Calculations on a neutral Co antisite on the Ga site (CoGa) in Y2Co2Ga [P4/mbm, No. 127] (relative to the pure elements, supercell of 30 atoms) with BEEF-vdW (remark: doubtful: it includes the strain energy of another functional's geometry) yield a defect formation enthalpy ΔH_f of 1.48 eV.

Calculations on a neutral W vacancy in WMn2Si [P4/mmm] (32-atom cell, from the pure elements) with r2SCAN+rVV10 yield a defect formation enthalpy ΔH_f of 2.50 eV.

Calculations on a neutral Na monovacancy (VNa) in Rb5NaO2Te [P4/mmm, No. 123] (relative to the pure elements, supercell of 36 atoms) with SevenNet-l3i5 (machine-learned potential) yield a defect formation enthalpy ΔH_f of 1.86 eV.

Calculations on a neutral In antisite on the Y site (InY) in Y3PdAuAgIn3 [P3, No. 143] (relative to the pure elements, supercell of 27 atoms) with PET-OMat-S (machine-learned potential) yield a defect formation enthalpy ΔH_f of 1.69 eV.

Calculations on a neutral Ca antisite on the Mg site (CaMg) in Ca4Mg3H14 [P-62m, No. 189] (relative to the pure elements, supercell of 63 atoms) with DFT-r2SCAN (remark: doubtful: it includes the strain energy of another functional's geometry) yield a defect formation enthalpy ΔH_f of -0.16 eV.

Calculations on a neutral Au antisite on the Pd site (AuPd) in Pd4AuIn3 [P4/mmm, No. 123] (relative to the pure elements, supercell of 32 atoms) with PET-OMAD-S (machine-learned potential) yield a defect formation enthalpy ΔH_f of 0.77 eV.

Calculations on a neutral Ga vacancy in NbFeNiGa [F-43m] (32-atom cell, from the pure elements) with SevenNet-l3i5 (machine-learned potential) yield a defect formation enthalpy ΔH_f of 2.81 eV.

With r2SCAN+rVV10, we obtain for a neutral Si vacancy (site 1 of 3) in Ca2CoPt3Si4 [P-4m2] (30-atom cell, from the pure elements) (remark: doubtful: it includes the strain energy of another functional's geometry) a defect formation enthalpy ΔH_f of 1.47 eV.

Calculations on a neutral As monovacancy (VAs) (site 1 of 3) in Al6PAs5 [P-4m2, No. 115] (relative to the pure elements, supercell of 48 atoms) with PET-OMat-S (machine-learned potential) yield a defect formation enthalpy ΔH_f of 3.70 eV.

With DFT-PBEsol, we obtain for a neutral Ta monovacancy (VTa) (next to 4 Mo and 10 Ta) in Ta3Mo [P4/nmm, No. 129] (Ta-rich environment, 32 atoms per supercell) a defect formation enthalpy ΔH_f of 4.07 eV.

With r2SCAN+D3(BJ)-ATM, we obtain for a neutral Cu interstitial in In3GaTe2Se2 [Pm] (32-atom cell, from the pure elements) (remark: doubtful) a defect formation enthalpy ΔH_f of 1.47 eV.

With DFT-PBEsol, we obtain for a neutral Ti antisite on the Mn site (TiMn) in TiMo2Mn [F-43m, No. 216] (relative to the pure elements, supercell of 32 atoms) a defect formation enthalpy ΔH_f of 0.17 eV.